Calculated properties

At the DFT-HSE06 level, an O vacancy with added H near the interface of SiO2 on Si0.5Ge0.5(001) strained to Si (z = 0.3 Å into Si0.5Ge0.5, with z = 0 at interface 1) (remark: one site in one model; shallow levels aren't counted) shows a stable charge state q at EF = EV (Si0.5Ge0.5) of 1 e and a stable charge q at the Si0.5Ge0.5 conduction-band edge Fermi level position of -1 e.